Simulation summary

With RPBE ΔSCF on r2SCAN+rVV10 geometries, we obtain for a B atom (in B2H5; bonded to 3 H and B, and to 2 Mo of the surface) of reacted B2H6 (split into B2H5 (on Mo) and H (on Mo)) on bare Mo(110) slab (θ = 0.89 nm⁻²) (remark: not checked against measurements; other products may be lower) a vacuum-referenced B 1s binding-energy shift (work function of the adsorbate-free surface added) vs. gas-phase B2H6 (B bonded to 4 H and B) of -3.64 eV.
With r2SCAN+rVV10, we obtain for one Sb atom on free-standing monolayer 1H-WSe2 with two neighbouring empty Se columns (where it lands, in a periodic sheet of 77 atoms) a highest occupied molecular orbital (HOMO) energy with respect to the vacuum on the atom's side of the sheet of -5.25 eV and a lowest unoccupied level relative to vacuum on the atom side of -4.92 eV.
With DFT-PBEsol, we obtain for the band of the Si-H stretch of SiH3 bonded to O (the lower in wavenumber of 2 such; one mode per cell) at the reacting site after the step O-H* + SiH3(NiPr2) → O-SiH3* + HNiPr2 on SiO2 (amorphous, surface OH: 4.1 nm⁻²) (cell covering 1.5 square nanometres) (remark: not checked against measurements; one small patch, and a learned potential made the glass; the product may have lower forms; rough, from few k-points) an IR band intensity per simulation cell (sum over both field directions parallel to the surface) of 480 km/mol.
Calculations on Si-N acid hydrolysis in SiH3-NHSiH3 (cluster model of H-rich nitride or polysilazane, etchant: H3O⁺, solvent: water) (extra explicit waters: 3, etchant: 1 M, mechanism: associative) with ωB97M-V/SMD//B3LYP-D4 (remark: this method missed its lab check; no saddle was found, so a constrained structure stands in for it) yield an electronic energy of the first transition state (Si-O bond formation) relative to the separated reactants of -13.9 kJ mol⁻¹ and an electronic energy of the second transition state (Si–N bond breaking with hydrogen transfer) with respect to the isolated reactants of -23.3 kJ mol⁻¹.